Calculated properties

Task: estimate the r2SCAN with HSE06 band edges result for As_O in cubic perovskite TiSrO₃ (in the growth that favours it most, with chemical potentials relative to the elements of -0.14 eV for As and -4.27 eV for O) (remark: not checked against measurements).
Answer: formation energy with Fermi level at valence band top (charge +4) -4.36 eV, formation energy with Fermi level at valence band top (charge +3) -2.82 eV, formation energy with Fermi level at valence band top (charge +2) -0.17 eV, formation energy with Fermi level at valence band top (charge +1) 2.04 eV, formation energy with Fermi level at valence band top (charge 0) 4.65 eV and formation energy with Fermi level at valence band top (charge -1) 7.09 eV

Task: estimate the PBEsol + Boltzmann transport result for PtSi(010) in the MnP structure with 8.2 × 10^14 O atoms/cm², deposited at random and then annealed (mean of 2 samples, 134 Å² surface cell) (remark: the same calculation in r2SCAN missed its lab check on pure metals).
Answer: diffuseness 1 - p of electron scattering (share of drift momentum lost, 0 if specular) 0.616, added resistivity times thickness per surface of a thick film (averaged over current directions) 18.43 μΩ cm nm, added resistivity times thickness per surface of a thick film (current along [100]) 19.81 μΩ cm nm and added resistivity times thickness per surface of a thick film (current along [001]) 17.11 μΩ cm nm

Task: estimate the HSE06 + one-dimensional multiphonon theory result for vanadium (V, which isn't a vacancy) on Si's site in alpha-quartz SiO2 (space group P3221) (net spin 1 μB at charge 0 and 2 μB at charge -1) (remark: such values missed their lab check badly, and real capture can be far faster).
Answer: direct multiphonon capture cross-section at 300 K (electron capture at charge 0) 1.7e-19 cm², direct multiphonon capture cross-section at 150 K (electron capture at charge 0) 9.9e-20 cm², direct multiphonon capture cross-section at 450 K (electron capture at charge 0) 4.3e-19 cm², direct multiphonon capture coefficient at 300 K (electron capture at charge 0) 2.9e-12 cm³/s and activation energy of the capture cross-section near 300 K (electron capture at charge 0) 0.04 eV

Q: What does r2SCAN+rVV10//rev-vdW-DF2 give for SiFCH₃(ads) → SiCH₃(ads) + F(ads) on Ni-terminated δ-Ni₂Si(100) (axes b < a < c) (remark: not checked against measurements)?
A: The reaction energy (each species adsorbed separately) is 0.42 eV.